Computed values

Crystal  Space group  System  Method  Remark  Result
SiO2 film on (11-20)-oriented 4H-SiC  -  O atom (bonded to 2 Si at 1.63 to 1.64 Å with an angle of 125°; 2.8 Å from the defect's centre; 0.6 Å into the amorphous SiO2 from the interface) at a C dangling bond (backed by three Si) with added F (charge 0; 0.2 Å into the 4H-SiC from the interface) in a stack  r2SCAN ΔSCF on HSE06 geometries  atoms' shifts narrowly missed their lab check; one small model of the interface  O 1s CLS vs. the same atom with the defect absent -0.20 eV
a-HfO2 slab with 6.7 surface OH per nm²  -  reaction O-H* + HfCl4 → O-HfCl3* + HCl at a full inhibitor layer of butanethiol (bound by BuSH + OH* → C4H9S* + H2O; 3.3 per nm²), less one molecule per cell,, slab cell with a surface area of 1.19 nm²  HSE06-D3(BJ)//r2SCAN+rVV10  not checked against measurements; one patch of a glass that a learned potential made; the separated products may be too high  ΔE_rxn (separated reactants → separated products) -0.80 eV
bimolecular gas-phase exchange MoF6 + Zn(C2H5)2 → Mo(C2H5)F5 + Zn(C2H5)F  -  -  transition-state theory with Eckart tunneling on PW6B95-D3(BJ)//ωB97X-D3(BJ)  not checked against measurements  log10 k at 100 °C (high-pressure limit, k in cm³ molecule⁻¹ s⁻¹) -18.7; log10 k at 200 °C (high-pressure limit, k in cm³ molecule⁻¹ s⁻¹) -18.0; log10 k at 300 °C (high-pressure limit, k in cm³ molecule⁻¹ s⁻¹) -17.5; log10 k at 400 °C (high-pressure limit, k in cm³ molecule⁻¹ s⁻¹) -17.2
glassy Si4O5N2  -  one Ne atom  transition-state theory on r2SCAN+rVV10  not checked against measurements; a learned potential made the glass; uncertain by an order of magnitude or more; a real film may be far more permeable; in some cells the top is approximate, as no saddle converged, or the barrier is only a lower bound for its path  lg P at 25 °C (permeability P in mol/(m·s·Pa), dilute permeant, median over 5 cells) -24.9; lg P at 200 °C (permeability P in mol/(m·s·Pa), dilute permeant, median over 5 cells) -20.7; lg P at 400 °C (permeability P in mol/(m·s·Pa), dilute permeant, median over 5 cells) -18.5; lg P at 900 °C (permeability P in mol/(m·s·Pa), dilute permeant, median over 5 cells) -16.3
zinc-blende GaAs  F-43m  interstitial Mn, in the lowest form on its migration path  PBEsol  the same calculation in r2SCAN missed its lab check  defect relaxation volume in charge state +2 at E_F = E_VBM 16.0 Å3; ΔV_rel (q = +2, E_F = E_C) 50.2 Å3
a-TiO2 slab with 4.1 surface OH per nm²  -  reaction O-H* + MoCl5 → O-MoCl4* + HCl at a full inhibitor layer of trimethoxy(propyl)silane (bound by Si(nPr)(OMe)3 + H* → SiC5H13O2* + CH4O; 2.0 per nm²), slab cell with a surface area of 1.46 nm²  HSE06-D3(BJ)//r2SCAN+rVV10  not checked against measurements; one patch of a glass that a learned potential made; the separated products may be too high  ΔE_rxn (separated reactants → separated products) -0.10 eV
Cu2Sc  I4/mmm, No. 139  single-crystalline, (101) top surface, in-plane current with I ⟂ [010], specularity parameter p = 0 at all surfaces  r2SCAN + a Boltzmann size-effect model  not checked against measurements; its bulk resistivity comes from a calculation that missed its lab check  ρ(295 K) of a square wire, w = h = 5 nm 44.7 μΩ·cm; ρ(295 K) of a square wire, w = h = 10 nm 29.5 μΩ·cm; ρ(295 K) of a square wire, w = h = 20 nm 21.7 μΩ·cm
the gas-phase dissociative electron attachment e⁻ + GaMe2(dmae) → GaMe2 + dmae⁻  -  dmae: 2-dimethylaminoethoxo  r2SCAN-D4//ωB97X-D3(BJ)  not checked against measurements  reaction threshold energy from thermochemistry at 0 K 2.83 eV
α-quartz SiO2(0001) surface with 9.7 geminal OH groups per nm²  -  etch step (*O)SiF3 + H2(g) → *OH + SiHF3(g) (H2 breaking the last Si-O back bond; once the site has reacted with 1 HF), 1.44 nm² slab model  transition-state theory on rev-vdW-DF2//r2SCAN+rVV10  r2SCAN+rVV10 missed its lab check on barriers  log10 of the forward rate per vacant site (s⁻¹) from the gas at a reactant partial pressure of 1 Torr and 25 °C -32.4; log10 of the forward rate per vacant site (s⁻¹) from the gas at a reactant partial pressure of 1 Torr and 250 °C -17.3; log10 of the forward rate per vacant site (s⁻¹) from the gas at a reactant partial pressure of 1 Torr and 600 °C -9.3
reaction 1/2 [RhCl(CO)2]2(g) + 4 SiH2Cl2(g) → RhSi(s) + 3 SiHCl3(g) + 2 CO(g) + 5/2 H2(g)  -  -  rev-vdW-DF2  this method missed its lab check, putting depositions too far uphill  reaction energy without zero-point or thermal corrections -1.10 eV; ΔG at 200 °C with each gas at 1 bar -2.88 eV; ΔG at 300 °C with each gas at 1 bar -3.21 eV; ΔG at 400 °C with each gas at 1 bar -3.54 eV
B20 CoSi  -  Co-site Sc (Sc_Co)  r2SCAN  not checked against measurements  relaxation volume 13.9 Å3; dE_f/dε for biaxial strain in the (001) plane, tension positive -263 meV/%; strain derivative of the defect formation energy under uniaxial tension along [100] -95 meV/%
amorphous gallium-zinc oxide (2:1 Ga:Zn)  -  Ga atom (neighbours O at 1.85, 1.86, 1.99, 2.02 and 2.05 Å; nearest metal Ga at 2.72 Å; 2.43 Å from the defect) at an O vacancy (charge +1; the missing O was bonded to 2 Ga and 1 Zn; nearest metals Ga at 1.9 Å, Zn at 2.3 Å, Ga at 2.4 Å, Ga at 2.9 Å and Ga at 3.3 Å)  HSE06 on r2SCAN geometries  a learned potential made the glass; this form is never the stable one in HSE06  s contribution to the local spin moment in the PAW sphere 0.002 electrons; p component of the local spin magnetization in the PAW sphere 0.003 electrons; local d spin magnetization in the PAW sphere 0.002 electrons
the gas-phase dissociative electron attachment e⁻ + Ti(OtBu)2 → Ti(OtBu) + OtBu⁻  -  -  PBE0-D3(BJ)//ωB97X-D3(BJ)  not checked against measurements; a ground state's spin is unsure  reaction threshold energy from thermochemistry at 0 K 3.42 eV
isolated slab with 5 metal-atom layers built from bulk ferroelectric Pca21 Hf0.5Zr0.5O2 in the (111) orientation  -  polar axis c, Hf and Zr in alternate planes, at +1.5% biaxial strain, with 1 × (OH⁻ added on the positive face and H⁺ added on the negative face) per 47 Å² cell  r2SCAN+rVV10  not checked against measurements  ECoN in cation layer 1 (numbered from the positive face of the polarization) 5.7; ECoN in cation layer 2 (numbered from the positive face of the polarization) 6.6; ECoN in cation layer 3 (numbered from the positive face of the polarization) 6.7; ECoN in cation layer 4 (numbered from the positive face of the polarization) 6.7; ECoN in cation layer 5 (numbered from the positive face of the polarization) 5.8
one He atom on defective freestanding ML h-BN (single V_B)  -  at the equilibrium physisorption geometry  RPBE-D3(0) on r2SCAN+rVV10 geometries  -  net spin magnetisation 1 μ_B; size of the largest atomic moment that opposes the main one (in its PAW sphere) 0.42 μB; size of the largest atomic moment (in its PAW sphere) 0.53 μB
Ti(CH3CH(CH2)CH3)(CH3)Cl2* on Al-terminated Al3Ti(110)  -  -  rev-vdW-DF2  -  longest titanium-chlorine bond length in the adsorbate 2.44 Å
electron-attachment-induced cleavage of vapor-phase SnF2I into neutral SnFI and the atomic fluorine anion  -  -  r2SCAN-D4//ωB97X-D3(BJ)  not checked against measurements  reaction threshold energy from thermochemistry at 0 K -0.14 eV
the gas-phase reaction SiH3(NEtMe) → SiH3(NHMe) + C2H4  -  -  r2SCAN-D4//PBE0-D3(BJ)  not checked against measurements  ΔH(298 K) of reaction 81.5 kJ/mol
InGaZnO4 quenched into the amorphous state at 3 K ps⁻¹  -  O atom (bonded to 1 In, 1 Ga and 1 Zn; 3.28 Å from the defect) at an O vacancy holding one H (charge +1; as H on metal; the missing O was bonded to 2 In, 1 Ga and 1 Zn; nearest metals In at 2.1 Å, Zn at 2.2 Å, Ga at 2.2 Å, In at 2.8 Å and Ga at 3.3 Å)  r2SCAN  such values missed their lab check; a learned potential made the glass; includes a lasting rearrangement of the glass  ¹⁷O QCC (C_Q) 4.76 MHz; electric field gradient asymmetry parameter 0.29
atomic H adsorbed on bare bixbyite Y2O3(111)  -  areal density of adsorbates: 0.52 nm⁻²  r2SCAN+rVV10  -  energy cost of deforming the surface to its adsorbed geometry 1.20 eV; interaction energy (E_int) of the distorted fragments, adsorbate and surface -3.25 eV; E_ads,nl (nonlocal dispersion part of the adsorption energy) -0.09 eV; ΔZPVE upon adsorption 0.30 eV; highest harmonic vibrational frequency of the adsorbate 3714 cm⁻¹
an O vacancy near the interface of monoclinic HfO2(001) on amorphous SiO2  -  4.6 Å into the amorphous SiO2 from interface 2, at a site bonded to 2 Si  r2SCAN  one site in one model; a metastable level in HSE06; not converged with the cell's size; the same calculation in HSE06 missed its lab check  thermodynamic transition level ε(+2/+1) referenced to the valence band maximum of monoclinic HfO2 1.32 eV
thermal ALD of Ir on Ir(111) using CpIr(COD) and (CH3)2NNH2  -  doses: 10 Pa for 2 s then 100 Pa for 10 s, with 5 s purges, cod: 1,5-cyclooctadiene  a mean-field microkinetic model on r2SCAN+rVV10//rev-vdW-DF2 (worse than guessing on published processes)  this model missed its lab check; the model has no sink for the precursor's carbon, so any that stays limits growth; no growth of Ir, with solid C favoured; that may be false, as this functional puts deposition too far uphill; not yet steady  net Ir GPC at 300 °C 0.00 atoms/nm²
rutile-structured TiO2 with Ti-site Zr substitution (1 in 16 f.u.)  -  stress-free, space group Fmmm, the ideal rutile cell's axes a ≤ b, single domain at 0 K and fixed strain  LDA  the same calculation in r2SCAN+rVV10 missed its lab check; functionals disagree over twofold along one direction; functionals disagree on whether it's polar; undoped rutile TiO2 comes out much too soft  avg. static dielectric constant κ 393; static dielectric constant ε_0 in the a direction 287; static permittivity ε_b 287; ε_c(0) 610
CoSi2(111) without adsorbates, its outer trilayer consisting of one Co plane between two Si planes  -  Si atom (bonded to 2 N and 2 C) of intact adsorbed SiMe2(NMe2)2, adsorbed at an areal density of 0.91/nm²  PBEsol ΔSCF on r2SCAN+rVV10 geometries  its lab check passed, but had no case like this; the hole is probably overscreened in this small cell  Si 2p3/2 BE (vs. E_F, one-point calibration to experiment) 102.32 eV; Si 2p3/2 CLS relative to the substrate component 2.74 eV
bare Ru(0001) slab  -  B atom (in BCl2; bonded to 2 Cl, and to 3 Ru of the surface) of the adsorbed product of the step BCl3 → BCl2* + Cl*, adsorbed at an areal density of 0.99/nm²  r2SCAN ΔSCF on r2SCAN+rVV10 geometries  not checked against measurements; the product may have lower forms  B 1s CLS relative to B coordinated to 3 Cl in an isolated BCl3 molecule, with the pre-adsorption surface work function added -4.85 eV; B 1s BE shift due to initial-state effects, relative to B with bonds to 3 Cl in BCl3 vapor, with the adsorbate-free surface's WF added -1.27 eV; final-state (FS) term of the B 1s CLS (ref. B bound to 3 Cl in BCl3 gas, adsorbate-free surface WF added) -3.58 eV
gas-phase dissociation AlMe2(acac)⁺ → AlMe(acac)⁺ + CH3  -  acac: acetylacetonato  ωB97M-V//ωB97X-D3(BJ)  not checked against measurements  0 K dissociation energy 0.58 eV
Si0.5Ge0.5(100), with OH on each dimer's Si and H on its Ge, on alternate sides of the row  -  etch step (*Ge)(*GeH)(*Si)Si(OH) + H2O(g) + H2O(g) → (*Ge)(*Si)Si(OH)2 + *GeH2 + H2O(g) (H2O breaking the Si-Ge dimer bond, with a second H2O as the proton's relay), at the Si that starts bonded to O at 1.66, Si at 2.36, Ge at 2.40 and Ge at 2.46 Å, whose 2.46 Å bond breaks, 1.22 nm² cell  r2SCAN+rVV10  this method missed its lab check on barriers; a higher saddle may lie on the way; one random arrangement of the alloy  barrier height ΔE‡ above the adsorbed pre-reaction complex 1.04 eV; E(TS) − E(separated reactants) -0.26 eV; backward activation energy E_a,b (adsorbed products as reference) 1.48 eV
the gas-phase ion-pair formation e⁻ + PMe2(SMe) → PMe(SMe)⁺ + CH3⁻ + e⁻  -  -  B2GP-PLYP-D3(BJ)//ωB97X-D3(BJ)  not checked against measurements  reaction threshold energy from thermochemistry at 0 K 9.92 eV
Sn substituting for Ga, with H added, near the a-HfO2/a-InGaZnO4 interface  -  at a depth of 2.9 Å in amorphous InGaZnO4 from interface 1  HSE06  one site in one model; not checked against measurements  energy required to remove the H atom to a free atom, with the Fermi level at the VBM of amorphous InGaZnO4 5.48 eV; binding energy E_b referenced to an isolated H atom, positive for a bound state, for the Fermi level at the middle of the amorphous InGaZnO4 band gap 4.17 eV; energy released on binding a free H atom, with the Fermi level at the conduction-band minimum of amorphous InGaZnO4 2.86 eV
bare Mo(110) slab  -  C atom (in C11H13Hf; bonded to H, 2 C and Hf; one of 9 alike) of reacted HfCp2Me2 (split into C11H13Hf (on Mo) and CH3 (on Mo)), adsorbed at an areal density of 0.89/nm²  r2SCAN+rVV10  other products may be lower  bonded C–H distance 1.09 Å; minimum C–C bond length 1.41 Å; d_max(C–C) 1.42 Å; bonded C–Hf distance 2.54 Å; vertical distance above the highest heavy atom of the adsorbate-free surface 3.2 Å
layer of SiO2 on top of Si3N4  -  N atom (bonded to 1 H at 1.01 Å and 2 Si at 1.71 Å; 0.4 Å into the amorphous Si3N4 from the interface) in a stack  r2SCAN ΔSCF on HSE06 geometries  atoms' shifts narrowly missed their lab check; one small model of the interface  N 1s BE shift (reference: mean peak position inside the amorphous Si3N4 film) 0.90 eV
gas-phase reaction V(NCO)4 → V(NCO)3 + NCO  -  -  PBE0-D3(BJ)  -  initial-state V-N bond length for the ligand that is lost 1.822 Å; overall Wiberg-Mayer bond order between the leaving ligand and the rest of the complex 0.89; relaxed force constant of the breaking bond 366 N/m; net Bader charge on the leaving group in the reactant -0.54 e; vertical bond dissociation energy, electronic energy only 365 kJ/mol